{"compound": "Ag₃Rb₃P₂", "space_group": "R3̄m", "system": "T = 300 K", "method": "r²SCAN+rVV10", "lattice thermal conductivity [W/(m K)]": 0.91, "isotopically pure lattice thermal conductivity [W/(m K)]": 0.92, "lattice thermal conductivity in 100 nm grains [W/(m K)]": 0.78, "lattice thermal diffusivity [mm²/s]": 0.64, "isochoric heat capacity [MJ/(m³ K)]": 1.43, "heat capacity weighted anharmonic linewidth percent of frequency": 2.9}
{"compound": "MoPdBaO₆", "space_group": "P312", "system": "T = 600 K", "method": "DFT (r2SCAN)", "lattice thermal conductivity [W/(m K)]": 1.9, "isotopically pure lattice thermal conductivity [W/(m K)]": 1.9, "lattice thermal conductivity in 100 nm grains [W/(m K)]": 1.7, "lattice thermal diffusivity [mm²/s]": 0.74, "isochoric heat capacity [MJ/(m³ K)]": 2.54, "heat capacity weighted anharmonic linewidth percent of frequency": 5.3}
{"compound": "TiCr5Ga2", "space_group": "P-4m2", "system": "at 300 K", "method": "DFT (r2SCAN)", "remark": "metallic, and in good metals electrons carry most of the heat; the lattice part leaves out scattering by electrons, so may be too high", "lattice thermal conductivity (a) [W/(m K)]": 13, "lattice thermal conductivity (b) [W/(m K)]": 13, "lattice thermal conductivity (c) [W/(m K)]": 12}
{"compound": "NiTi₃V₂P₆O₂₄", "space_group": "R3", "system": "T = 300 K", "method": "r²SCAN+U", "lattice thermal conductivity (a) [W/(m K)]": 4.1, "lattice thermal conductivity (b) [W/(m K)]": 4.1, "lattice thermal conductivity (c) [W/(m K)]": 3.9}